First-principles data

rev-vdW-DF2 predicts that Ru(CH2CHCHCH2)(CO)3* dissociation to Ru(CH2CHCHCH)(CO)3* + H* on NH/Ru(0001) with 7.5 NH species/nm² (periodic surface cell of 1.59 square nanometres) (remark: this method missed its lab check on clean surfaces' barriers; the layer has a lower arrangement that the search missed) has an energy of the activated complex relative to the reactant in the gas phase of -2.39 eV.
r2SCAN+rVV10//rev-vdW-DF2 predicts that the reaction Ir(EtCp)(CO)2* → Ir(CO)2* + (EtCp)* on Ir(111) precovered with 5.6 CO per nm² (periodic surface cell of 1.61 square nanometres) (remark: the same calculation in rev-vdW-DF2 missed its lab check on clean surfaces' barriers; any barrier to entering the layer is left out) has an energy of the activated complex relative to the reactant in the gas phase of -3.01 eV.
r2SCAN+rVV10//rev-vdW-DF2 gives CH3CH(CH3)OH* dissociation to CH3CH(CH2)OH* + H* on F/Mo(110) with 10.7 F atoms/nm² (periodic surface cell of 1.12 square nanometres) (remark: the same calculation in rev-vdW-DF2 missed its lab check on clean surfaces' barriers; the layer has a lower arrangement that the search missed; the layer rearranges into a higher form than its reference, and a lower one may exist; any barrier to entering the layer is left out) an energy of the activated complex relative to the reactant in the gas phase of -0.33 eV.
RPBE//rev-vdW-DF2 gives SiH2F2* → SiH2F* + F* on Rh(100) (remark: the path may rise further; it probably has a faster way to split; only an estimate, as no saddle converged; a reactant or product has no intact minimum; further bonds break past the saddle) an energy of the activated complex relative to the reactant in the gas phase of 0.23 eV.